First-principles data

Task: estimate the MACE-MPA-0 (machine-learned potential) result for Ni₅InTe (P4/mmm).
Answer: bulk modulus K 139 GPa

Task: estimate the BEEF-vdW result for ordered In₀.₅Ga₀.₅S₀.₅Te₀.₅ (P-3m1).
Answer: bulk modulus K 16 GPa

Task: estimate the MACE-MPA-0 (machine-learned potential) result for LiNb₃O₈ (C2/c).
Answer: bulk modulus K 86 GPa

Task: estimate the PBEsol result for half-Heusler TaFeSb (F-43m).
Answer: bulk modulus K 193 GPa

Q: What does PBEsol give for VTiSi (P4/nmm)?
A: The bulk modulus K is 161 GPa.

Q: What does PBEsol give for Ta₂SbAsO₁₀ (P-4)?
A: The bulk modulus K is 69 GPa.

Q: What does LDA give for HfAlC₂ (P4/mmm)?
A: The bulk modulus K is 222 GPa.

Task: estimate the PET-OMAD-S (machine-learned potential) result for WMoRu4Rh2 (Amm2).
Answer: bulk modulus K 295 GPa

Q: What does PBEsol give for Ta₂NbIr (P4₂/mmc)?
A: The bulk modulus K is 255 GPa.

Task: estimate the PBEsol result for K₂SrIn (P4/mmm).
Answer: bulk modulus K 9 GPa

Task: estimate the PBEsol result for Y₃Sc₂InN₆ (P3m1).
Answer: bulk modulus K 183 GPa

Q: What does HSE06 give for Ca₅Sb₂OTe (P4/mmm)?
A: The bulk modulus K is 48 GPa.